DFT results

DFT (LDA) predicts that calcium dioxide [#15] (+1% axial strain in the [010] direction) has a ΔE vs. the undeformed cell of 0.517 meV/atom and a uniaxial stress (tension positive) of 1.395 GPa.

MACE-MPA-0+D3(BJ) (machine-learned potential) predicts that F8MgNbO2V [#8] (+3.6% axial strain in the [100] direction) has a ΔE vs. the undeformed cell of 3.092 meV/atom and a uniaxial stress (tension positive) of 1.607 GPa.

DFT (r2SCAN) predicts that NaScPb2O6 [R3] (+0.5% biaxial strain in the (10-10) plane) has a ΔE vs. the undeformed cell of 0.383 meV/atom and an average in-plane normal stress (+ tensile, − compressive) of 0.919 GPa.

WC gives lithium aluminum iodide [#82] ((100)-plane biaxial strain: -1.5%) a ΔE vs. the undeformed cell of 0.686 meV/atom and an average in-plane normal stress (+ tensile, − compressive) of -0.177 GPa.

PET-OMat-S (machine-learned potential) gives Ba2LaO6Ru [#148] (-1% axial strain in the [11-20] direction) (remark: not the ground state) a ΔE vs. the undeformed cell of -0.057 meV/atom and a uniaxial stress (tension positive) of -0.234 GPa.

SevenNet-0 (machine-learned potential) gives Al5Sb3As2 [Cm] (+2.25% biaxial strain in the (001) plane) a ΔE vs. the undeformed cell of 6.523 meV/atom and an average in-plane normal stress (+ tensile, − compressive) of 1.709 GPa.

BEEF-vdW gives AsLa2NbO8 [#119] ((100)-plane biaxial strain: -1%) a ΔE vs. the undeformed cell of 2.798 meV/atom and an average in-plane normal stress (+ tensile, − compressive) of -2.568 GPa.

r²SCAN+SOC predicts that Ag2Al2Mg [#12] ((001)-plane biaxial strain: +3.6%) (remark: doubtful) has a ΔE vs. the undeformed cell of 14.59 meV/atom.

DFT-PBEsol predicts that Au2BaO4 [#88] (+2.4% axial strain in the [001] direction) has a ΔE vs. the undeformed cell of 4.203 meV/atom and a uniaxial stress (tension positive) of 3.826 GPa.

rigid-ion Morse (force field) gives O4SiSn [#65] ((010)-plane biaxial strain: +3%) a ΔE vs. the undeformed cell of 35.90 meV/atom and an average in-plane normal stress (+ tensile, − compressive) of 17.85 GPa.

PET-OMAD-S (machine-learned potential) predicts that Li3S3Sc2Te3Y [#157] (+1.6% biaxial strain in (10-10), no Poisson relaxation) has a ΔE vs. the undeformed cell of 3.587 meV/atom and an average in-plane normal stress (+ tensile, − compressive) of 1.462 GPa.

DFT (LDA) predicts that RuTeZr [#216] (+2.4% strain along the [111] axis, no transverse cell relaxation) has a ΔE vs. the undeformed cell of 8.473 meV/atom and a uniaxial stress (tension positive) of 5.585 GPa.

PET-OMAD-S+D3(BJ) (machine-learned potential) predicts that Ag2GaInSe2Te2 [#5] ((001)-plane biaxial strain: +3%) has a ΔE vs. the undeformed cell of 11.43 meV/atom and an average in-plane normal stress (+ tensile, − compressive) of 2.240 GPa.

GAM gives Mo2Ru3Ni [P-6m2] (+6.75% shear strain between [11-20] and [1-100]) (remark: doubtful) a ΔE vs. the undeformed cell of 21.44 meV/atom and a shear stress of 6.930 GPa.

MACE-MPA-0 (machine-learned potential) predicts that Hf2CrN3 [Immm] (-1.5% biaxial strain in the (001) plane) has a ΔE vs. the undeformed cell of 5.881 meV/atom and an average in-plane normal stress (+ tensile, − compressive) of -5.931 GPa.

PET-OMat-S (machine-learned potential) predicts that LaRu2Si2N [I4/mmm] (+3% uniaxial strain along [110], other dimensions held) has a ΔE vs. the undeformed cell of 10.51 meV/atom and a uniaxial stress (tension positive) of 6.757 GPa.

DFT (r2SCAN) predicts that LiO6Pb2Sc [#146] (-0.8% axial strain in the [11-20] direction) has a ΔE vs. the undeformed cell of 0.372 meV/atom and a uniaxial stress (tension positive) of -1.173 GPa.

vdW-DF3-opt1 predicts that zinc-blende indium monoantimonide (+4.5% biaxial strain in (111), no Poisson relaxation) has a ΔE vs. the undeformed cell of 37.66 meV/atom and an average in-plane normal stress (+ tensile, − compressive) of 3.597 GPa.

DFT-PBEsol gives AlHfIrRu [#216] (+2% axial strain in the [111] direction) a ΔE vs. the undeformed cell of 5.288 meV/atom and a uniaxial stress (tension positive) of 5.694 GPa.

PET-OMAD-S (machine-learned potential) predicts that half-Heusler GaPtTa (+2% strain along the [110] axis, no transverse cell relaxation) has a ΔE vs. the undeformed cell of 6.326 meV/atom and a uniaxial stress (tension positive) of 5.549 GPa.

DFT-PBEsol gives AuCuI4RbTl [#5] (+1% strain along the [100] axis, no transverse cell relaxation) a ΔE vs. the undeformed cell of 0.285 meV/atom and a uniaxial stress (tension positive) of 0.240 GPa.

GFN1-xTB (tight binding) predicts that wurtzite carborundum (+1.6% strain along the [1-100] axis, no transverse cell relaxation) has a ΔE vs. the undeformed cell of 3.507 meV/atom and a uniaxial stress (tension positive) of 6.148 GPa.

DFT-PBEsol gives AlAuZr [#216] ((001)-plane biaxial strain: +2%) a ΔE vs. the undeformed cell of 9.392 meV/atom and an average in-plane normal stress (+ tensile, − compressive) of 3.668 GPa.

SevenNet-l3i5 (machine-learned potential) gives Ag3La2Pt4Zn [#21] ((100)-plane biaxial strain: +2%) a ΔE vs. the undeformed cell of 7.702 meV/atom and an average in-plane normal stress (+ tensile, − compressive) of 2.926 GPa.